Calculated properties

Within r²SCAN, SrAuAl4Ge2 (space group R-3m, No. 166) is found to have a mean Bader basin volume (Sr) of 19.8 Å³, a mean Bader basin volume (Au) of 38.8 Å³, a mean Bader basin volume (Al) of 8.7 Å³ and a mean Bader basin volume (Ge) of 38.1 Å³.